First-principles data

compound	symmetry	system	method	remark	result
low quartz (silica)	-	carbon-for-silicon substitution neighboring a carbon-for-oxygen substitution, charge 0, C1 symmetry, atom: the defect's C nearest to O, with 2 O and 1 C as neighbours	r2SCAN	-	highest local vibrational mode (LVM) frequency with only this atom allowed to move 1328 cm^-1; middle principal Einstein frequency of the atom with the rest of the lattice held fixed 1103 cm^-1; single-atom vibrational frequency in the softest direction with all other atoms frozen 567 cm^-1
4H-silicon carbide	P6_3mc, hexagonal	vacant carbon site neighboring a nitrogen-for-carbon substitution, 4H polytype, charge -1, Cs symmetry, atom: the defect's N, with 3 Si as neighbours	PBEsol at r²SCAN's lattice	-	highest local vibrational mode (LVM) frequency with only this atom allowed to move 698 cm^-1
diamond cubic Si	Fd-3m	Te on Si's site next to interstitial C, charge +2, C1 symmetry, atom: the defect's C, with 4 Si as neighbours	r2SCAN	-	highest local vibrational mode (LVM) frequency with only this atom allowed to move 767 cm^-1; middle principal Einstein frequency of the atom with the rest of the lattice held fixed 632 cm^-1; single-atom vibrational frequency in the softest direction with all other atoms frozen 441 cm^-1
beta-silicon nitride	-	silicon antisite on the nitrogen site neighboring a magnesium-for-silicon substitution, charge 0, Cs symmetry, atom: the defect's Si, with 3 N as neighbours	r2SCAN	-	highest local vibrational mode (LVM) frequency with only this atom allowed to move 426 cm^-1; middle principal Einstein frequency of the atom with the rest of the lattice held fixed 385 cm^-1; single-atom vibrational frequency in the softest direction with all other atoms frozen 272 cm^-1
polar orthorhombic hafnia	Pca2_1, orthorhombic	interstitial hydrogen atom neighboring an interstitial hydrogen atom, charge 0, C1 symmetry, atom: the other of the defect's two H, with 1 H and 3 Hf as neighbours	r2SCAN	-	highest local vibrational mode (LVM) frequency with only this atom allowed to move 3095 cm^-1; middle principal Einstein frequency of the atom with the rest of the lattice held fixed 1130 cm^-1; single-atom vibrational frequency in the softest direction with all other atoms frozen 678 cm^-1
monoclinic ZrO2	P21/c	N on O's site next to N on O's site, charge +4, at a 3-fold site of O, C1 symmetry, atom: the other of the defect's two N, with 1 N and 2 Zr as neighbours	r2SCAN	-	highest local vibrational mode (LVM) frequency with only this atom allowed to move 1604 cm^-1; middle principal Einstein frequency of the atom with the rest of the lattice held fixed 372 cm^-1; single-atom vibrational frequency in the softest direction with all other atoms frozen 308 cm^-1
α-aluminum oxide	-	native oxygen interstitial neighboring a native oxygen interstitial, charge 0, C2 symmetry, atom: the other of the defect's two O, with 1 O and 2 Al as neighbours	r2SCAN	the structure may be metastable in r2SCAN	highest local vibrational mode (LVM) frequency with only this atom allowed to move 981 cm^-1; middle principal Einstein frequency of the atom with the rest of the lattice held fixed 689 cm^-1; single-atom vibrational frequency in the softest direction with all other atoms frozen 338 cm^-1